Calculated properties

Formula  System  Functional  Result
gaseous HfCl4(NHMe2)  name: tetrachloro(dimethylamine)hafnium  ωB97X-D3(BJ)  zero-point energy 2.764 eV
gaseous AlF  name: aluminium monofluoride  ωB97X-D3(BJ)  zero-point energy 0.049 eV; harmonic wavenumber 785 cm-1
gaseous LaFCl2  name: dichlorofluorolanthanum  ωB97X-D3(BJ)  zero-point energy 0.088 eV
gaseous BCl2(OMe)⁺  doublet, cation of: dichloro(methoxy)borane  ωB97X-D3(BJ)  zero-point energy 1.341 eV; lowest harmonic wavenumber 80 cm-1; highest harmonic wavenumber 3224 cm-1